We ran MACE-MPA-0 (machine-learned potential) on KRuS3 in R-3m and found that its formation enthalpy is -0.46 eV per atom.
We ran LDA on CsVF6 in #216 (remark: doubtful) and found that its conduction-band effective mass is 7.18 m_0.
When Pb4Sn3S7 in #44 (uniaxially strained by -4.5% along [100]) is calculated with r2SCAN, the cell volume per atom is 25.3 Å^3/atom.
When In4Al3P6Sb in R3m is calculated with vdW-DF2, the Hill shear modulus is 31.13 GPa, the aggregate Young's modulus Y (VRH) is 77.72 GPa, the stiffness matrix element C11 is 97.23 GPa, the stiffness matrix element C12 is 31.33 GPa, the stiffness matrix element C13 is 24.58 GPa and the stiffness matrix element C33 is 107.7 GPa.
When RuNi2Ga in #123 is calculated with PBEsol (remark: doubtful), the total magnetic moment per atom is 0.05 μB per atom.
When GeH3Cl in #36 is calculated with r2SCAN+D3(BJ) (remark: without LO-TO splitting), the highest optical phonon frequency at Γ is 2228 cm^-1.
When KLaHf2O6 in #38 (starting from the monoclinic Cm structure) is calculated with PBE0@PBE, the computed electronic band gap is 6.13 eV.
We ran rVV10 on C2MgN2Se2 in P21/c and found that its formation enthalpy is -0.10 eV per atom.
When MoO2 in #205 (same cell size and shape as RuO2) is calculated with r2SCAN, the stiffness matrix element C44 is 152.7 GPa, the largest atomic spin magnetic moment is 1.851 μB, the Poisson's ratio from the Hill-averaged bulk and shear moduli is 0.356, the polycrystalline longitudinal elastic wave velocity vl is 8.894 km/s, the transverse elastic wave velocity in the polycrystal is 4.203 km/s and the Debye temperature from elastic constants is 665.5 K.
When Sc2Co2Ge3 in #63 is calculated with PET-OMat-S (machine-learned potential), the Hill shear modulus is 65.90 GPa, the aggregate Young's modulus Y (VRH) is 167.1 GPa, the Poisson's ratio from the Hill-averaged bulk and shear moduli is 0.268, the polycrystalline longitudinal elastic wave velocity vl is 5.716 km/s, the transverse elastic wave velocity in the polycrystal is 3.218 km/s and the Debye temperature from elastic constants is 424.2 K.
When NiAgCu2Al6 in #156 is calculated with PBEsol, the softest optical mode frequency at q = 0 (negative if unstable) is 77.82 cm^-1.
We ran MS-PBEl on Pd5AuSb in #123 and found that its density of states N(E) averaged over approximately EF ± 0.2 eV is 0.543 states/eV per atom.
We ran r2SCAN on BaAuAg in C2/m and found that its a-axis length is 11.93 Å, its lattice parameter b is 4.862 Å, its c lattice constant is 8.371 Å, its crystal density is 8.483 g/cm^3, its average nearest-neighbor distance is 3.016 Å and its interaxial angle β in the conventional cell is 134.5 °.
When spinel ZnGa2O4 in #227 (+1% biaxial strain parallel to (001)) is calculated with r2SCAN, the E(ε) − E(0) is 1.503 meV atom⁻¹ and the average in-plane normal stress (+ tensile, − compressive) is 2.394 GPa.
We ran r2SCAN on Al6AsP5 in #8 (uniaxially strained by +2% along [001]) and found that its conduction-band effective mass is 0.33 m_0.
We ran HSE06 on Hg3ZnS4 in #38 (ordered, space group Imm2) and found that its crystal density is 6.755 g/cm^3, its average nearest-neighbor distance is 2.462 Å, its a-axis length is 4.095 Å, its lattice parameter b is 8.212 Å and its c lattice constant is 11.63 Å.